First-principles data

amorphous Si3N4 with 4.3 NH2 and 4.3 NH per nm², reaction N-H* + MoCl5 → N-MoCl4* + HCl at a full inhibitor layer of 2,2,6,6-tetramethyl-3,5-heptanedione (enol) (bound by Hthd + NH2* → C11H19O2* + NH3; 1.7 per nm²), less one molecule per cell,, 1.16 nm² cell by optB88-vdW//r²SCAN+rVV10 (remark: not checked against measurements; an unconfirmed saddle; its edge-sharing tetrahedra may be unusually reactive; one patch of a glass that a learned potential made; the reference layer relaxed to a lower form; the slab has a lower form) => ETS relative to the separated reactants -1.13 eV, shift of the transition-state energy by the inhibitor, inhibited less uninhibited surface, each at its best site -0.11 eV
OH-terminated amorphous Al₂O₃ (7.2 OH nm⁻²), reaction O-[C3H9Si]* + MoF6 → O-MoF5* + [C3H9Si]F at a full inhibitor layer of (dimethylamino)trimethylsilane (bound by SiMe3(NMe2) + H* → SiC3H9* + C2H7N; 2.7 per nm²), less one molecule per cell,, 1.11 nm² cell by rev-vdW-DF2//r²SCAN+rVV10 (remark: not checked against measurements; an unconfirmed saddle; one patch of a glass that a learned potential made; the slab has a lower form) => ETS relative to the separated reactants 0.36 eV, ΔE‡ (from the adsorbed state) 1.08 eV
bare W(110), reaction MoCl5 → MoCl4* + Cl* at a full inhibitor layer of acetylacetone (enol) (bound by Hacac → C5H7O2* + ½ H2; 2.7 per nm²), less one molecule per cell,, 1.48 nm² cell by optB88-vdW//r²SCAN+rVV10 (remark: not checked against measurements; from a constrained structure, not a true saddle; other bonds change too) => ETS relative to the separated reactants -5.75 eV, ΔE‡ (from the adsorbed state) 0.34 eV, shift of the transition-state energy by the inhibitor, inhibited less uninhibited surface, each at its best site 0.25 eV
pristine Ru(0001), reaction MoO2Cl2 → MoOCl2* + O* at a full inhibitor layer of butanethiol (bound by BuSH → C4H9S* + ½ H2; 5.7 per nm²), 1.57 nm² cell by optB88-vdW//r²SCAN+rVV10 (remark: not checked against measurements; the inhibitors move aside, over an unknown barrier; the top may be a constrained point on the way into the layer) => ETS relative to the separated reactants 1.28 eV, shift of the transition-state energy by the inhibitor, inhibited less uninhibited surface, each at its best site 3.75 eV
OH-terminated amorphous HfO₂ (6.7 OH nm⁻²), reaction O-H* + HfCp2Cl2 → O-Hf(C5H5)2Cl* + HCl (HfCp2Cl2 = dichlorobis(cyclopentadienyl)hafnium) at a full inhibitor layer of butanethiol (bound by BuSH + OH* → C4H9S* + H2O; 3.3 per nm²), 1.19 nm² cell by rev-vdW-DF2//r²SCAN+rVV10 (remark: not checked against measurements; from a constrained structure, not a true saddle; one patch of a glass that a learned potential made; the products lie above the transition state; the top may be a constrained point on the way into the layer) => ETS relative to the separated reactants 0.98 eV, shift of the transition-state energy by the inhibitor, inhibited less uninhibited surface, each at its best site 1.32 eV
TiN (100), bare, reaction [C6H6N]* + Mo(C6H6)2 → [C6H6N]Mo(C6H6)* + C6H6 at a full inhibitor layer of aniline (bound by aniline → C6H6N* + ½ H2; 4.5 per nm²), 1.78 nm² cell by r²SCAN+rVV10 (remark: not checked against measurements; a structure isn't fully relaxed; from a constrained structure, not a true saddle) => ETS relative to the separated reactants 5.17 eV, ΔE‡ (from the adsorbed state) 5.77 eV
OH-terminated amorphous SiO₂ (4.1 OH nm⁻²), reaction O-H* + Ru(cymene)(chd) → O-Ru(chd)(cymene·H)* (Ru(cymene)(chd) = (1,3-cyclohexadiene)(p-cymene)ruthenium) at a full inhibitor layer of acetic acid (bound by AcOH + OH* → C2H3O2* + H2O; 3.4 per nm²), 1.45 nm² cell by optB88-vdW//r²SCAN+rVV10 (remark: not checked against measurements; an unconfirmed saddle; one patch of a glass that a learned potential made; the slab has a lower form) => ETS relative to the separated reactants 1.62 eV, ΔE‡ (from the adsorbed state) 2.78 eV, shift of the transition-state energy by the inhibitor, inhibited less uninhibited surface, each at its best site 1.69 eV
pristine Mo(110), reaction [CH3O3S]* + MoO2Cl2 → Cl* + [CH3O3S]MoO2Cl* at a full inhibitor layer of methanesulfonic acid (bound by MeSO3H → CH3SO3* + ½ H2; 5.9 per nm²), 1.54 nm² cell by optB88-vdW//r²SCAN+rVV10 (remark: not checked against measurements; the top may be a constrained point on the way into the layer) => ETS relative to the separated reactants 0.99 eV, ΔE‡ (from the adsorbed state) 1.95 eV